{"formula": "rhombohedral yttrium oxychloride", "xc": "r2SCAN+D3(BJ)-ATM", "theoretical widest band gap in the vicinity of the Fermi level [eV]": 4.796, "theoretical energy gap between occupied and unoccupied states [eV]": 4.796}
{"formula": "MgZnGa4O8", "sg": "R3m", "case": "neutral Zn-on-Mg antisite, 56-atom cell", "measured": "undoped Zn0.5Mg0.5Ga2O4 (alloy, spinel, Fd-3m): optical gap 4.75 eV (single crystal, pseudo-direct, optical absorption)", "xc": "evGW0@r2SCAN", "theoretical widest band gap in the vicinity of the Fermi level [eV]": 4.562, "theoretical energy gap between occupied and unoccupied states [eV]": 4.562}